A Zn atom (bonded to 4 O; 3.09 Å from the defect) at interstitial H (charge +1; as a hydroxyl; nearest metals Ga at 2.5 Å, Zn at 2.6 Å, Zn at 2.7 Å, In at 2.7 Å and Zn at 3.1 Å) in InGaZnO$_{4}$ with an amorphous structure was studied in HSE06 on r²SCAN geometries (remark: such values missed their lab check; a learned potential made the glass), where its C_Q (e²qQ/h) of ⁶⁷Zn equals 17.4 MHz.